Simulation summary

r²SCAN+rVV10//rev-vdW-DF2 run on reaction 4 Ru(tmm)(CO)3(g) + 95/3 Al(CH3)3(g) + 16/3 H2(g) → Ru4Al13(s) + 56/3 AlH(CH3)2(g) + 8 C2H2(g) + 12 CO(g) + 173/3 CH3(g), tmm: trimethylenemethane (remark: this method missed its lab check, putting depositions too far uphill) finished: ΔE_elec of reaction = 123.27 eV, reaction free energy at 200 °C with each gas at 1 bar = 78.08 eV, reaction free energy at 300 °C with each gas at 1 bar = 70.17 eV, reaction free energy at 400 °C with each gas at 1 bar = 62.34 eV
DFT-r2SCAN run on amorphous InGaZnO4 of low density (4.75 g/cm³), In atom (with a share of the trapped electrons; neighbours O at 2.15 and 2.28 Å; nearest metal In at 3.42 Å; 3.87 Å from the defect) at an O vacancy holding one H (charge -1; as H on metal; the missing O was bonded to 1 Ga and 2 Zn; nearest metals Ga at 1.8 Å, Zn at 2.3 Å, Zn at 2.7 Å, In at 3.1 Å and Ga at 3.8 Å) (remark: a learned potential made the glass; metals trap two of the electrons, and in HSE06 such forms are almost never as stable as charge +1) finished: increase in s-electron count within the atomic sphere relative to the same atom without the defect = 0.40